DFT results

* chlorinated m-HfO2(-111), Cl areal density 9.2 × 10¹⁴ cm⁻², reaction Hf* + 4 Cl* + 4 CH4(g) → Hf vacancy + Hf(CH3)4(g) + 4 HCl(g) at a top Hf atom (originally bonded to 4 O and 3 Cl), 1.31 nm² slab cell: HSE06-D3(BJ)//r²SCAN+rVV10 (remark: r2SCAN+rVV10 missed its lab check on which materials etch; includes the strain of a crowded layer; may include a rearrangement of the surface) energy change of the overall reaction per etched atom 10.73 eV
* gaseous Mn(CO)3, name: tricarbonylmanganese: ωB97M-V//ωB97X-D3(BJ) (remark: not checked against measurements; a ground state's spin is unsure; spin-contaminated) electron affinity E(optimized neutral) − E(optimized anion) 1.10 eV
* reaction PbOCl⁺(g, rearranged) → PbO(g) + Cl⁺(g): ωB97M-V//ωB97X-D3(BJ) (remark: not checked against measurements; unsure, as CCSD(T) disagrees) 0 K dissociation energy 6.71 eV
* the fcc Cu(111) / 7 atomic planes of bcc Ta(110) / fcc Cu(111) junction, listed from the bottom up, matched at 14:10:14 surface cells, strained by up to 2.1%, each crystal's close-packed rows turned from the last one's by 9° then 9°, the two leads aligned: PBEsol + Landauer transport (remark: the same calculation in r2SCAN missed its lab check on sharp joins of pure metals; an idealized interface) areal resistance 1.27 fΩ m², mean electron reflectivity 58.5 %, Landauer conductance per unit area 0.4626 ×10¹⁵ S/m²
* gas-phase reaction [InH2(NMe2)]2 → 2 InH2(NMe2): a collision-limit estimate on r²SCAN-D4//PBE0-D3(BJ) (remark: not checked against measurements) upper bound on log10(k∞/s⁻¹) at 200 °C -1.8, upper bound on log10(k∞/s⁻¹) at 300 °C 1.9, upper bound on log10(k∞/s⁻¹) at 400 °C 4.5
* a shorted capacitor of wurtzite Al0.75Sc0.25N (0001) between Ta-ended TaC(111) electrodes, 8 cation planes thick, ordered alloy with zigzag chains of the rarer cation, rock-salt TaC strained to fit the film, abrupt single-domain model: TASK on r²SCAN+rVV10 geometries (remark: not checked against measurements) out-of-plane electric field E_z inside the film (negative if antiparallel to P) -5.7 MV/cm
* gas-phase reaction Zn(NH2)2 → Zn(NH2) + NH2: a collision-limit estimate on CCSD(T)//PBE0-D3(BJ) (remark: not checked against measurements) upper bound on log10(k∞/s⁻¹) at 200 °C -22.6, upper bound on log10(k∞/s⁻¹) at 300 °C -15.6, upper bound on log10(k∞/s⁻¹) at 400 °C -10.6
* α-quartz SiO2 [P3221], Ge on Si's site next to S on O's site, charge 0: r2SCAN meta-GGA QTAIM charge of a single O atom 5.3 Å away from the defect centre -1.63 e
* NiAl [Pm-3m], in compression along [110], other stresses relaxed: r2SCAN meta-GGA small-strain Young's modulus 223 GPa
* wurtzite GaN with In on 33.3% of the cation sites, (0001) film at -2% biaxial strain, one quasi-random Ga32In16N48 cell: DFT-LDA (remark: not checked against measurements) ε_11^S (static, ⊥ c) 10.49, static dielectric constant parallel to c at constant strain, ε_∥^S 11.80
* zinc-blende GaP [F-43m], vacancy on P's site, charge +3, no free-carrier scattering, 1e20 defects/cm³: PBEsol (partly with r²SCAN force constants) + T-matrix and Boltzmann transport (remark: the same calculation in r2SCAN missed its lab check on dopants that give free carriers; the defect's scattering is probably a little low; a lower structure may have been missed; this charge state may not be the stable one) lattice thermal conductivity at room temperature with a boundary scattering length of 20 nm 5.33 W/m·K, lattice thermal conductivity at room temperature with a boundary scattering length of 100 nm 9.48 W/m·K, lattice thermal conductivity at room temperature with a boundary scattering length of 1000 nm 14.9 W/m·K
* As substituting for one Al atom in the top layer of Al/Ru-terminated RuAl(110): rev-vdW-DF2 h_As above the clean-surface top atomic plane 0.05 Å, deviation of the arsenic atom from the regular lattice position 0.05 Å, distance between As and the closest Ru atom 2.55 Å, distance between As and the closest Al atom 3.07 Å, Bader net atomic charge Q(As) -0.12 e, maximum host-atom displacement 0.08 Å
* O + Sn system (two neutral atoms in free space), lowest state found, referenced to the free atoms: scalar-relativistic PBE0 (remark: not checked against measurements) pair potential V(r) at r = 1.1 Å 37.79 eV, pair potential V(r) at r = 1.2 Å 20.22 eV, pair potential V(r) at r = 1.3 Å 9.057 eV, pair potential V(r) at r = 1.4 Å 2.215 eV, pair potential V(r) at r = 1.5 Å -1.799 eV, pair potential V(r) at r = 1.6 Å -3.995 eV
* electron-attachment-induced CO loss from gas-phase InF3(CO) giving InF3⁻: r²SCAN-D4//ωB97X-D3(BJ) (remark: not checked against measurements) thermodynamic threshold energy at 0 K -2.05 eV
* amorphous oxide with a metal composition of In:Ga:Zn = 2:1:2, O atom (bonded to 1 In and 3 Zn at 1.96 to 2.21 Å), quenched structure 4, no defects: r2SCAN meta-GGA (remark: such values missed their lab check; a learned potential made the glass; the sign means little, as η is near 1) ¹⁷O quadrupole coupling constant (C_Q) -3.43 MHz, electric field gradient asymmetry parameter 0.92
* cubic GaAs [F-43m], arsenic vacancy in the gallium core of the 90° Shockley partial, Burgers vector 1/6⟨112⟩, line along ⟨110⟩, glide plane (111), core structure: glide set, with the double-period reconstruction, one defect per 16.0 Å of line: r2SCAN meta-GGA distance from the dislocation core center to the most stable site, q = +1 0.8 Å, excess Voronoi volume of its most stable site in the clean dislocation core, for charge state +1 2.0 %
* rhombohedral LiNbO3 [R3c], LiNbO3-type crystal, [0001] tensile test, cell otherwise free to relax: r2SCAN meta-GGA (remark: past the first instability in r2SCAN) energy relative to the unstrained structure at 27.5% tensile strain 328.0 meV atom⁻¹
* amorphous oxide with a metal composition of In:Ga:Zn = 4:1:1, O atom (neighbours Ga at 1.93 Å (which has 5 O), In at 2.12 Å (6 O), In at 2.27 Å (6 O), In at 2.58 Å (6 O); 2.44 Å from the defect) at interstitial H (charge -1; as H on metal; nearest metals In at 1.9 Å, In at 2.2 Å, In at 2.5 Å, In at 2.6 Å and Zn at 3.2 Å): r²SCAN ΔSCF (remark: not checked against measurements; a learned potential made the glass; usually not the lowest form at this charge; includes a lasting rearrangement of the glass; without the cell's charged background, about 0.2 eV higher per unit of positive charge) O 1s BE shift vs. mean O BE of the defect-free film -0.53 eV
* barium-doped ZrO2 in the polar Pca2_1 phase, Ba on 6.25% of cation sites with compensating V_O on 3.12% of O sites, (111) layer biaxially strained by +2%, one Zr30Ba2O62 quasirandom cell, no configurational averaging: DFT (PBEsol) (remark: not checked against measurements; the polar phase is strongly distorted) lattice parameter a 5.283 Å, unit-cell dimension along the b axis 5.098 Å, lattice parameter c 5.172 Å
* clean (001) surface of C54-TiSi2, bis(cyclopentadienyl)dihydridomolybdenum adsorbed, in-plane cell area 1.57 nm²: rev-vdW-DF2//r²SCAN+rVV10 (remark: not checked against measurements; the adsorbed molecule has a nearly broken bond; the slab has a lower form) molecular adsorption energy (negative if bound) -2.05 eV
* underdense amorphous InGaZnO4 of density 5.24 g/cm³, O atom (bonded to 2 In and 2 Zn; 3.38 Å from the defect) at an O vacancy (charge 0; the missing O was bonded to 2 In and 1 Zn; nearest metals In at 1.8 Å, Zn at 2.1 Å, In at 2.5 Å, Ga at 3.1 Å and Ga at 3.6 Å): LAK on r²SCAN geometries (remark: such values missed their lab check; a learned potential made the glass; the sign means little, as η is near 1) ¹⁷O quadrupole coupling constant (C_Q) 2.03 MHz
* cleavage of hydrogen from surface-bound AlH3Cl, with AlH2Cl and H both staying adsorbed, on Al3Ti(110) terminated by aluminum: RPBE//rev-vdW-DF2 (remark: this method puts whole depositions too far uphill) reaction energy E_rxn, non-interacting separate adsorbates -0.12 eV
* amorphous oxide with a metal composition of In:Ga:Zn = 1:2:1, Ga atom (bonded to 4 O; 3.84 Å from the defect) at an O vacancy holding one H (charge -1; as H on metal; the missing O was bonded to 1 In and 2 Ga; nearest metals In at 1.6 Å, Ga at 1.7 Å, Ga at 2.0 Å, Zn at 3.4 Å and In at 3.8 Å): r2SCAN meta-GGA (remark: not checked against measurements; a learned potential made the glass; metals trap two of the electrons, and in HSE06 such forms are almost never as stable as charge +1; without the cell's charged background, about 0.2 eV higher per unit of positive charge; with the core hole its sign may differ) initial-state Ga 1s binding energy relative to the average for gallium in the defect-free film 0.13 eV, initial-state Ga 1s core-level shift (CLS) from the same atom's binding energy in the pristine structure -0.09 eV
* isolated Ir adatom on Ru(0001) under 1.5% biaxial tensile strain: transition-state theory on PBEsol with r²SCAN+rVV10's prefactor (remark: not checked against measurements) jump rate per path along the easiest diffusion direction at 25 °C 42 s⁻¹, jump rate per path along the easiest diffusion direction at 100 °C 6200 s⁻¹, jump rate per path along the easiest diffusion direction at 250 °C 1.9e+06 s⁻¹, jump rate per path along the easiest diffusion direction at 400 °C 4.4e+07 s⁻¹
* bare W(110) surface relative to amorphous TiO2 with 4.1 OH nm⁻², initial uptake of tetrakis(dimethylamido)hafnium after the inhibitor butanal (100 Pa; a full layer wherever it stays), at 10 Pa precursor: transition-state theory on optB88-vdW//r²SCAN+rVV10 (no better than guessing on published processes) (remark: r2SCAN+rVV10 missed its lab check on sticking probabilities; first steps on ideal surfaces, not a film's selectivity; one patch of a glass that a learned potential made; this approach missed its lab check on selectivity; uptake on TiO2 is rough; uptake on W(110) may be too high) log10 of the W(110)/TiO2 uptake rate ratio at 150 °C -16.1, log10 of the W(110)/TiO2 uptake rate ratio at 250 °C -15.1, log10 of the W(110)/TiO2 uptake rate ratio at 350 °C -14.3
* diamond (C), substitutional Hf impurity, M_tot = 0 μ_B at q = 0, M_tot = 1 μ_B at q = -1: HISS (remark: such values missed their lab check) E_rel (q = 0, from the q = -1 geometry) 0.03 eV, Huang–Rhys factor on the q = 0 potential energy surface, starting from the q = -1 structure 1.5, accepting-mode phonon energy ħΩ for charge state 0, along the 0/-1 configuration coordinate 19 meV, E_rel (q = -1, from the q = 0 geometry) 0.72 eV, Huang–Rhys factor on the q = -1 potential energy surface, starting from the q = 0 structure 39, accepting-mode phonon energy ħΩ for charge state -1, along the 0/-1 configuration coordinate 19 meV
* clean (0001)-oriented α-Al2O3 surface, O atom (bonded to C and Si, and to Al of the surface) of intact adsorbed Si(OEt)4, coverage 0.73 × 10¹⁴ cm⁻²: r²SCAN+rVV10 interatomic distance between bonded O and C atoms 1.50 Å, interatomic distance between bonded O and Si atoms 1.68 Å, bond length between adsorbate O and surface Al 1.91 Å, vertical distance above the highest heavy atom of the adsorbate-free surface 2.2 Å
* CO-on-Se defect in unsupported monolayer InSe: dielectric-dependent range-separated hybrid r²SCAN (remark: the same atoms are lower as another defect; a charge is only barely stable; such values missed their lab check) (2-/-) CTL above the VBM 3.14 eV, (2-/-) CTL below the CBM 0.04 eV, ε(-1/-2) − E_vac -3.80 eV
* SiMe3(NHSiMe3) adsorbed on 4H-SiC(0001), with one H on each top Si atom, 0.64 intact molecules per nm²: r²SCAN+rVV10 E_def(surface) 0.00 eV, E(adsorbate in adsorbed geometry) − E(relaxed free adsorbate) 0.01 eV, interaction energy between the deformed adsorbate and the deformed surface -0.41 eV, nonlocal dispersion contribution to the adsorption energy -0.37 eV
* process HF + Si(GeH3)4 → SiF(GeH3)3 + GeH4 in the aqueous phase, purely implicit solvation in pure water, undissociated molecules at 1 M: ωB97M-V/SMD//B3LYP-D4 (remark: checked against only a few measurements; the continuum hydrates HF too weakly) change in Gibbs energy on reaction at 25 °C -72.3 kJ/mol, electronic energy of reaction -59.8 kJ/mol
* zincite (ZnO), H in an interstitial position paired with a Zn vacancy defect, global-minimum configuration found for each charge state: r2SCAN meta-GGA (remark: not checked against measurements) trace of the relaxation volume tensor for q = -1, E_F at the VBM -1.9 Å^3, V_rel (q = -1, E_F = CBM) -3.6 Å^3, formation energy shift per percent of tensile biaxial (001) strain, q = -1, at E_F = E_V 30 meV/%, minimum ∂E_form/∂ε over orientations, uniaxial tension along [100] with lateral relaxation, charge state -1, Fermi level at E_v 1 meV/%, formation energy change per unit tensile strain under [100] uniaxial stress, highest value over orientations, q = -1, E_F at the valence band maximum 11 meV/%
* the gas-phase reaction Ru(acac)2(cod) → Ru(acac)(cod) + acac, acac: acetylacetonato, cod: 1,5-cyclooctadiene: ωB97M-V//PBE0-D3(BJ) (remark: not checked against measurements) enthalpy of bond dissociation at 298 K 291.3 kJ/mol, Gibbs energy change on reaction at 298 K and 1 bar 220 kJ/mol, Gibbs energy change on reaction at 500 K and 1 bar 170 kJ/mol, Gibbs energy change on reaction at 700 K and 1 bar 121 kJ/mol